DFT results

## Ga2SbS4 (P4/nnc)
DFT-r2SCAN results
distance to the next valence band: 0.00 eV